Calculated properties

| compound | symmetry | case | functional | remark | result |
|---|---|---|---|---|---|
| Rh2CaGe2 | I4/mmm | hafnium replacing calcium (Hf_Ca), 1 in 5 | vdW-DF2 | - | density of states N(E) averaged over approximately EF ± 0.4 eV 0.521 states/eV per atom |
| ikunolite (Bi4S3) | - | neutral bismuth self-interstitial (Bi_i), 28-atom cell | HSE06+D3(BJ) | - | density of states N(E) averaged over approximately EF ± 0.4 eV 0.159 states/eV per atom |
| NbCaGe | I4/mmm | - | vdW-DF2 | - | density of states N(E) averaged over approximately EF ± 0.4 eV 0.619 states/eV per atom |
| Co2CsSe2 | I4/mmm | tellurium replacing selenium (Te_Se), 1 in 10 | BEEF-vdW | - | density of states N(E) averaged over approximately EF ± 0.4 eV 0.828 states/eV per atom; spin polarisation of the electronic states near the Fermi level 23.99 %; total magnetic moment per cell 9.35 μB; max. atomic spin moment ms 0.842 μB |
| Sn6V6La | P6/mmm | - | BLYP | - | density of states N(E) averaged over approximately EF ± 0.4 eV 0.682 states/eV per atom |
| La2PdAgSb4 | P-4m2 | Cd substituting for Pd, 1 in 4 | r2SCAN-L | - | density of states N(E) averaged over approximately EF ± 0.4 eV 0.433 states/eV per atom |
| Sn2NbS6 | - | antimony replacing tin (Sb_Sn) in a sheet, 1 in 8 | hybrid DFT (HSE06) | - | density of states N(E) averaged over approximately EF ± 0.4 eV 0.159 states/eV per atom |
| Nb3Au | Pm-3n | Ca substituting for Au, 1 in 8 | BEEF-vdW | - | density of states N(E) averaged over approximately EF ± 0.4 eV 1.174 states/eV per atom |
| CuPt2 | C2/m | zinc replacing copper (Zn_Cu) (next to 2 Cu and 10 Pt), 25% Zn | hybrid DFT (HSE06) | - | density of states N(E) averaged over approximately EF ± 0.4 eV 0.516 states/eV per atom |
| Sn4Ag11Ni | Pmm2 | bismuth replacing tin (Bi_Sn) (site 1 of 4), 1 in 8 | r2SCAN+SOC | - | density of states N(E) averaged over approximately EF ± 0.4 eV 0.320 states/eV per atom |
| AgSrBa2 | R3m | neutral hydrogen interstitial defect (H_i), 28-atom cell | TASK | - | density of states N(E) averaged over approximately EF ± 0.4 eV 0.896 states/eV per atom |
| Al4NAs3 | C2 | neutral N-on-As antisite (site 1 of 2), 48-atom cell | hybrid DFT (HSE06) | - | density of states N(E) averaged over approximately EF ± 0.4 eV 0.087 states/eV per atom |
| Zn2Pd3Nb | P4/mmm | - | hybrid DFT (HSE06) | - | density of states N(E) averaged over approximately EF ± 0.4 eV 0.334 states/eV per atom |
| GaCo2Ir2Mn2Si | P-4m2 | copper replacing gallium (Cu_Ga), 1 in 4 | DFT (r2SCAN) | - | density of states N(E) averaged over approximately EF ± 0.4 eV 0.467 states/eV per atom; spin polarisation of the electronic states near the Fermi level 30.07 %; total magnetic moment per cell 35.87 μB; max. atomic spin moment ms 3.520 μB |
| MoSi2-type AlAu2 | - | platinum replacing aluminum (Pt_Al), 1 in 9 | BLYP | - | density of states N(E) averaged over approximately EF ± 0.4 eV 0.285 states/eV per atom |
| Ta2W3S9Se | R3m | neutral W vacancy (site 1 of 3), 45-atom cell | r2SCAN+rVV10+SOC | - | density of states N(E) averaged over approximately EF ± 0.4 eV 0.355 states/eV per atom |
| GaRhY | Pnma | zinc replacing gallium (Zn_Ga), 1 in 8 | hybrid DFT (HSE06) | - | density of states N(E) averaged over approximately EF ± 0.4 eV 0.425 states/eV per atom |
| nickel (Ni) | - | substitutional gallium (Ga_Ni), 1 in 27 | DFT (r2SCAN) | - | density of states N(E) averaged over approximately EF ± 0.4 eV 1.159 states/eV per atom; spin polarisation of the electronic states near the Fermi level -70.13 %; total magnetic moment per cell 16.88 μB; max. atomic spin moment ms 0.754 μB |
| Rh6TiHf | P4/mmm | neutral antisite rhodium on the titanium sublattice (Rh_Ti), 32-atom cell | DFT (r2SCAN) | - | density of states N(E) averaged over approximately EF ± 0.4 eV 0.835 states/eV per atom |
| Tl3La5 | C2/c | neutral thallium self-interstitial (Tl_i), 32-atom cell | DFT-PBEsol | - | density of states N(E) averaged over approximately EF ± 0.4 eV 1.056 states/eV per atom |
| Ag4LaMg5 | P4/mmm | - | DFT (r2SCAN) | - | density of states N(E) averaged over approximately EF ± 0.4 eV 0.427 states/eV per atom |
| In4HgSeTe2 | P2/m | Ga substituting for Hg, 1 in 4 | DFT-PBEsol | - | density of states N(E) averaged over approximately EF ± 0.4 eV 0.365 states/eV per atom |
| CdPd5P | P4/mmm | neutral nitrogen interstitial defect (N_i), 28-atom cell | DFT-PBEsol | - | density of states N(E) averaged over approximately EF ± 0.4 eV 0.331 states/eV per atom |
| In3AgAu12 | Amm2 | - | r2SCAN-L | - | density of states N(E) averaged over approximately EF ± 0.4 eV 0.299 states/eV per atom |
| Si7C3Ge4 | P1 | - | HISS | - | density of states N(E) averaged over approximately EF ± 0.4 eV 0.026 states/eV per atom |
| HfTaNb6 | Amm2 | neutral Nb vacancy (site 4 of 4), 32-atom cell | DFT (r2SCAN) | - | density of states N(E) averaged over approximately EF ± 0.4 eV 1.276 states/eV per atom |
| Ru35Zr | P-6m2 | - | DFT (r2SCAN) | - | density of states N(E) averaged over approximately EF ± 0.4 eV 0.809 states/eV per atom |
| VHfS2Te2 | - | ultrathin sheet | r2SCAN+rVV10 | - | density of states N(E) averaged over approximately EF ± 0.4 eV 0.418 states/eV per atom; spin polarisation of the electronic states near the Fermi level 70.20 %; max. atomic spin moment ms 1.534 μB |
| La2RhPt3Si4 | P-4m2 | Ni substituting for Si (site 3 of 3), 6.25% Ni | hybrid DFT (HSE06) | doubtful: the average over energy may be far from the value at the Fermi level itself, and can even change the other way | density of states N(E) averaged over approximately EF ± 0.4 eV 0.363 states/eV per atom |
| Zn2Ca2Sr | P4/mbm | gallium replacing zinc (Ga_Zn), 1 in 12 | hybrid DFT (HSE06) | - | density of states N(E) averaged over approximately EF ± 0.4 eV 0.622 states/eV per atom |
| NiAlGe | F-43m | - | vdW-DF-cx | - | density of states N(E) averaged over approximately EF ± 0.4 eV 0.334 states/eV per atom |
| copper (Cu) | - | substitutional manganese (Mn_Cu), 12.5% Mn | DFT-PBEsol | - | density of states N(E) averaged over approximately EF ± 0.4 eV 0.490 states/eV per atom; spin polarisation of the electronic states near the Fermi level -40.28 %; total magnetic moment per cell 3.927 μB; max. atomic spin moment ms 3.580 μB |